First-principles data

We ran optB88-vdW//rev-vdW-DF2 on surface-bound CH₂CH on silicon-terminated Mo₃Si(110) (remark: the same calculation in rev-vdW-DF2 missed its lab check) and found that its formation energy ΔEf with respect to gaseous CH₄ and H₂ is 1.78 eV. When F interstitial in an amorphous In-Zn mixed oxide (In:Zn = 1:1 by moles of metal) (at a site where it rests at charge -1 as a fluoride ion, with F bonded to Zn at 2.18 Å, In at 2.22 Å, In at 2.36 Å, In at 2.46 Å, Fermi level at the conduction band minimum, against ½F2) is calculated with DD-PBE0 (remark: a learned potential made the glass; not checked against measurements; one site in one model), the E_form, charge state -1 is -3.47 eV. We ran HSE06 on F on O's site in amorphous In-Ga-Zn oxide (In:Ga:Zn = 3:1:1) (at an O site originally bonded to Ga at 1.87 Å, In at 2.18 Å, In at 2.25 Å, In at 2.30 Å, Fermi level at the conduction band minimum, against ½F2 and ½O2) (remark: a learned potential made the glass; not checked against measurements; one site in one model) and found that its E_form, charge state +1 is -0.70 eV. When Ir(CO)₂* on Ir(111) is calculated with r2SCAN+rVV10//rev-vdW-DF2 (remark: the same calculation in rev-vdW-DF2 missed its lab check), the formation energy w.r.t. Ir(s) + CH₄(g) + H₂O(g) + H₂(g) is 3.25 eV. When Ta(cyclo[CCHCHCHCH])Cp adsorbed on Si-terminated TaSi2(10-12) is calculated with optB88-vdW//rev-vdW-DF2 (remark: the same calculation in rev-vdW-DF2 missed its lab check), the ΔEf (vs. Ta(s), CH₄(g), H₂(g)) is 9.34 eV. When Ti(cyclo[CCHCHCHCH])Cl3 adsorbed on Si/Ti-terminated Ti5Si3(0001) is calculated with r2SCAN+rVV10//rev-vdW-DF2 (remark: the same calculation in rev-vdW-DF2 missed its lab check; a bond is so stretched that an adsorbate may be little more than its pieces; run without spin, with rev-vdW-DF2's change with spin added; the program warned about an electronic state), the formation energy w.r.t. Ti(s) + CH₄(g) + HCl(g) + H₂(g) is -1.98 eV. When CH3N(C)CH2CH2NCH3 adsorbed on Al/Ni-terminated NiAl(110) is calculated with optB88-vdW//rev-vdW-DF2 (remark: the same calculation in rev-vdW-DF2 missed its lab check), the ΔEf (vs. CH₄(g), NH₃(g), H₂(g)) is 5.48 eV. We ran r2SCAN on interstitial O in amorphous In2O3 (at a site where it rests at charge 0 as a peroxide ion, with O bonded to In at 2.16 Å, In at 2.22 Å, and O bonded to In at 2.11 Å, In at 2.33 Å, In at 2.53 Å, Fermi level at the conduction band minimum, against ½O2) (remark: a learned potential made the glass; not checked against measurements, and a related check on crystals missed; a single hole may be bound too weakly; one site in one model) and found that its E_form, charge state -1 is 0.54 eV.